DFT results

Q: What does r²SCAN give for a (116)-oriented surface of NbS (niobium sulfide) in I4$_1$md, no. 109?
A: The surface energy is 1.15 J/m2.

Task: estimate the r²SCAN result for the (010) surface of FePd3Cd in Cmmm.
Answer: surface energy 1.11 J/m2

Q: What does r²SCAN+rVV10 give for the (100) surface of K2Sr14Ge3Te9 in P2 (remark: perhaps lowered by a distortion)?
A: The surface energy is 0.68 J/m2.

Q: What does r²SCAN give for a (001)-oriented surface of Li$_4$CaO (lithium calcium oxide) in P4/nmm, no. 129?
A: The surface energy is 0.45 J/m2.

Q: What does r²SCAN give for a (211)-oriented CaF2-type PtAl$_2$ surface?
A: The surface energy is 1.63 J/m2.

Task: estimate the r²SCAN+rVV10 result for the (010) surface of Cu2HfI6 in P21/c.
Answer: surface energy 0.23 J/m2

Task: estimate the r²SCAN result for a (12$\bar{3}$)-oriented Be$_2$B$_2$PN$_5$ surface in C2, no. 5 (remark: may be polar).
Answer: surface energy 2.72 J/m2

Q: What does r²SCAN give for a (100)-oriented surface of PbIr$_2$S$_4$ (lead iridium sulfide) in Fd$\bar{3}$m, no. 227 (remark: may be polar)?
A: The surface energy is 0.71 J/m2.

Q: What does r²SCAN+rVV10 give for a (102)-oriented surface of CuI (copper iodide) in Pnma, no. 62?
A: The surface energy is 0.23 J/m2.

Q: What does r²SCAN give for a (100)-oriented Y$_2$ThSiON$_4$ surface in Cmc2$_1$, no. 36?
A: The surface energy is 1.30 J/m2.

Q: What does r²SCAN give for the (30-1) surface of MgNiIr5CdB2 in P2/m?
A: The surface energy is 2.05 J/m2.

Task: estimate the r²SCAN+rVV10 result for a (111)-oriented Lu$_5$Se$_6$S$_2$ surface in P4$_3$32, no. 212.
Answer: surface energy 0.75 J/m2